Calculated properties

* Ge2 Hf3 [P4/mbm, no. 127], neutral germanium vacancy, Ge-rich: r2SCAN unrelaxed formation energy E<sub>f</sub> 3.51 eV